First-principles data

| crystal | case | functional | remark | result |
|---|---|---|---|---|
| NbF5* + H* → NbF4* + HF* on Si-terminated NbSi2(10-12) with a H precoverage of 9.8 per nm² | supercell area of 1.53 nm² | optB88-vdW//rev-vdW-DF2 | the same calculation in rev-vdW-DF2 missed its lab check on clean surfaces' barriers; it may split as it lands; the surface itself rearranges; the layer rearranges into a higher form than its reference, and a lower one may exist; the barrier may be too low, as DFT didn't follow the whole path; DFT didn't follow the whole path | Ea relative to separately adsorbed reactants 1.87 eV |
| the reaction HCOOH* + I* → HCOO* + HI* on Mo(110) precovered with 5.3 I per nm² | 1.12 nm² cell | RPBE//rev-vdW-DF2 | the layer rearranges into a higher form than its reference, and a lower one may exist | Ea relative to separately adsorbed reactants 1.08 eV; reverse activation barrier from the separately adsorbed products 0.69 eV; ETS(covered) − ETS(clean), both relative to the gas phase 1.99 eV |
| reaction Ir(acac)(CO)2* + O* → Ir(CH3C(O)CC(CH3)O)(CO)2* + OH* on Ir(111) precovered with 7.4 O per nm² | 1.61 nm² cell, acac: acetylacetonate | RPBE//rev-vdW-DF2 | the barrier may be far too high, as the path may not begin at the reactant's lowest pose | Ea relative to separately adsorbed reactants 2.82 eV |
| reaction Ru(dmpd)2* + O* → Ru(dmpd)* + CH3C(CH2)CHC(CH3)CH2O* on Ru(10-11) | dmpd: 2,4-dimethylpentadienyl | rev-vdW-DF2 | this method missed its lab check; the path may rise further; a lower path, on which other bonds change too, may exist; only an estimate, as no saddle converged | Ea relative to separately adsorbed reactants 0.67 eV |
| surface reaction AlH3* + CuCl* → AlH3Cl* + Cu* on an Al/Cu-terminated θ-CuAl2(101) slab | - | rev-vdW-DF2 | this method missed its lab check | Ea relative to separately adsorbed reactants 0.26 eV |
| Si3H8_ad + Cl_ad → SiH3SiH2SiH2_ad + HCl_ad on HfSi(210) (Si-terminated, b < c < a) | - | rev-vdW-DF2 | this method missed its lab check; an adsorbate has partly split; a reactant or product has no intact minimum | Ea relative to separately adsorbed reactants 2.01 eV |
| reaction Pt(Cp)* + H* → Pt* + CpH* on Pt(111) | - | optB88-vdW//rev-vdW-DF2 | the same calculation in rev-vdW-DF2 missed its lab check; the saddle is only one stage's, and another may be higher; DFT didn't follow the whole path | Ea relative to separately adsorbed reactants 1.01 eV |
| reaction Rh(acac)(cod)* + O* → Rh(cyclo[CH2CH2CHCHCH2CHCHCH])(acac)* + OH* on Rh(111) precovered with 5.1 O per nm² | 1.57 nm² cell, acac: acetylacetonate, cod: 1,5-cyclooctadiene | rev-vdW-DF2 | this method missed its lab check on clean surfaces' barriers | Ea relative to separately adsorbed reactants 1.23 eV |
| the reaction Al(CH3)3Br* + ZrBr3* → Al(CH3)2Br* + Zr(CH3)Br3* on Al-terminated D023-ZrAl3(110) | - | rev-vdW-DF2 | this method missed its lab check; the saddle is only one stage's, and another may be higher; DFT didn't follow the whole path | Ea relative to separately adsorbed reactants 0.20 eV |
| the reaction CH3N(CH)CH2CH(CH3)O* + O* → CH3N(C)CH2CH(CH3)O* + OH* on Ni(111) | - | RPBE//rev-vdW-DF2 | only an estimate, as no saddle converged | Ea relative to separately adsorbed reactants 0.80 eV |
| reaction TiCpCl3* + Si* → TiCpCl2* + SiCl* on Si/Ti-terminated Ti5Si3(0001) | - | RPBE//rev-vdW-DF2 | the program warned about an electronic state | Ea relative to separately adsorbed reactants 1.73 eV |
| reaction ZrI* + H* → Zr* + HI* on Si-terminated ZrSi2(021) (axes c < a < b) | - | r2SCAN+rVV10//rev-vdW-DF2 | the same calculation in rev-vdW-DF2 missed its lab check; the path's real top is probably higher; probably too high; only an estimate, as no saddle converged | Ea relative to separately adsorbed reactants 2.80 eV |
| surface step Al(N(CH3)2)* + H* → Al* + HN(CH3)2* on the Al-terminated NiAl(100) surface | - | optB88-vdW//rev-vdW-DF2 | the same calculation in rev-vdW-DF2 missed its lab check; the saddle is only one stage's, and another may be higher; DFT didn't follow the whole path | Ea relative to separately adsorbed reactants 1.50 eV |
| surface reaction Al(CH3)2(ads) + RuCl4(ads) → Al(CH3)2Cl(ads) + RuCl3(ads) on Al/Ru-terminated RuAl(110) | - | rev-vdW-DF2 | this method missed its lab check | Ea relative to separately adsorbed reactants 0.56 eV |
| reaction Mo((CH3)3CN)2(N(CH3)2)2* + H* → Mo((CH3)3CN)2(N(CH3)2)* + HN(CH3)2* on Si-terminated tetragonal MoSi2(112) precovered with 4.8 H per nm² | supercell area of 1.65 nm² | r2SCAN+rVV10//rev-vdW-DF2 | the same calculation in rev-vdW-DF2 missed its lab check on clean surfaces' barriers; the surface itself rearranges | Ea relative to separately adsorbed reactants 1.20 eV |